Calculated properties

Sc2SnO2 in I4/mmm by DFT-r2SCAN -> excess of occupied over unoccupied states in the immediate vicinity of EF 11 %, DOS on the side of EF with fewer states 0.16 per eV per atom
A15 Ta3Sn by DFT-r2SCAN -> excess of occupied over unoccupied states in the immediate vicinity of EF 31 %, DOS on the side of EF with fewer states 0.71 per eV per atom
Ti3N in P6322 by DFT-r2SCAN -> excess of occupied over unoccupied states in the immediate vicinity of EF -17 %, DOS on the side of EF with fewer states 0.48 per eV per atom